How well do first-principles methods describe UPtGa (P-62m)?

### Band gap
| source | value | notes |
|---|---|---|
| LDA | 0.00 eV | calculated |
| SOGGA | 0.00 eV | calculated |
| PBEsol | 0.00 eV | calculated |
| PBEsol+SOC | 0.00 eV | calculated |
| HISS | 0.00 eV | calculated |
| GAM | 0.00 eV | calculated |
| r2SCAN | 0.00 eV | calculated |
| HSE06 | 0.00 eV | calculated |
| measured | 0 eV | ZrNiAl type, a metal, no gap |

### Lattice constant a
| source | value | notes |
|---|---|---|
| PBEsol | 6.898 Å | calculated |
| measured | 7.063 Å | Fe2P type |
| measured | 7.057 Å | Fe2P type |

### Lattice constant c
| source | value | notes |
|---|---|---|
| PBEsol | 4.091 Å | calculated |
| measured | 4.065 Å | Fe2P type |
| measured | 4.068 Å | Fe2P type |

### Net moment
| source | value | notes |
|---|---|---|
| PBEsol+SOC | 0.56 μB/atom | calculated |
| r2SCAN | 0 μB/atom | calculated |
| LDA | 0.633 μB/atom | calculated |
| SOGGA | 0.655 μB/atom | calculated |
| HISS | 0.73 μB/atom | calculated |
| PBEsol | 0.678 μB/atom | calculated |
| HSE06 | 0.724 μB/atom | calculated |
| GAM | 0.934 μB/atom | calculated |
| measured | 0.4 μB | saturation moment per atom, Fe2P type, polycrystal, 4.2 K, spontaneous moment |